When SnHfO4 (P-421m) (-1.5% uniaxial strain along [110]) is calculated with SevenNet-0 (machine-learned potential), the volume is 12.6 Å^3/atom.

When MgZn2O3 (Cm) is calculated with vdW-DF-C09, the volume is 11.9 Å^3/atom.

When Hg₃SeTe₂ (Imm2) (same cell size and shape as Cd₃SeTe₂) is calculated with HSE06 hybrid DFT, the calculated band gap is 0.00 eV.

We ran BLYP on PtPd₂Fe (Fmmm) (antiferromagnetic order between adjacent (001) planes) (remark: doubtful: it includes the strain energy of another functional's geometry) and found that its energy relative to the ferromagnetically initialized state is 23.09 meV per Fe atom.

We ran GGA-PBEsol on NiCo₂ (Cm) (uniaxially strained by +3% along [001]) and found that its N(E) within ~0.2 eV of EF is 0.961 states/eV per atom, its spin polarisation of the electronic states near the Fermi level is -68.79 %, its max. atomic spin moment ms is 1.635 μ_B, its E(ε) − E(0) is 7.465 meV per atom and its uniaxial normal stress (compression negative) is 7.754 GPa.

We ran MEAM (force field) on MnFeNi (Imm2) and found that its lowest zone-center optical phonon frequency (negative if imaginary) is 147.4 cm⁻¹.

When ordered Ga₀.₃₇₅Al₀.₆₂₅As (P3m1) ((112̄0) in-plane biaxial strain of +1.2%) is calculated with GFN1-xTB (tight binding), the E(ε) − E(0) is 2.404 meV per atom and the ⟨σ∥⟩ (tension positive) is 1.421 GPa.

When BiSb₃Se₂Te₄ (Cm) ((001) in-plane biaxial strain of +0.8%) is calculated with GGA-PBEsol, the maximum first-shell bond length around selenium is 3.095 Å and the ε⊥ (normal to the (001) plane) is -0.631 %.

We ran GGA-PBEsol on TaLaCa₂O₆ (I4/m) and found that its volume is 14.3 Å^3/atom.

We ran PBE0@PBE on Pb4S2SeTe (Pmm2) and found that its calculated lowest direct bandgap is 1.255 eV.

We ran HSE06+D3(BJ) on BAs (Fm-3m) and found that its calculated band gap is 0.00 eV. As measured, BAs (zincblende, F-43m) has a band gap of 1.82 eV.

When ordered Pb₃SnSe₁.₅Te₂.₅ (Amm2) ((001) in-plane biaxial strain of +0.5%) is calculated with GGA-PBEsol, the E(ε) − E(0) is 0.622 meV per atom and the ⟨σ∥⟩ (tension positive) is 0.661 GPa.

When AlBN₂ (P3m1) ((0001) in-plane biaxial strain of +1.5%) is calculated with GLLB-SC, the directionally averaged hole effective mass (harmonic mean) is 0.936 mₑ.

When SnNiAg₂ (P4/nmm) ((001) in-plane biaxial strain of -1.5%) is calculated with GGA-PBEsol, the ε⊥ (normal to the (001) plane) is 2.546 %.

When La2Pd2ZnSn (Pc) is calculated with optB86b-vdW, the N(E) within ~0.4 eV of EF is 0.696 states/eV per atom.

When PtVSe₂Te₂ (Pm) is calculated with DFT-LDA, the max. atomic spin moment ms is 0.889 μ_B.